DFT results

| Compound | Space group | Functional | Mass density [g/cm³] | Decomposition energy (negative if stable) [meV atom⁻¹] | E$_{coh}$ [eV per atom] | observed |
|---|---|---|---|---|---|---|
| K$_{2}$Ni$_{3}$Te$_{4}$ | Fmmm | PBE | 4.88 | 29 | 3.29 | - |
| spinel CuInSnS$_{4}$ | Imma | r2SCAN | 4.85 | -17 | 3.63 | CuInSnS4 (cubic, Fd-3m): density = 4.906 g/cm³ (calculated from X-ray cell) |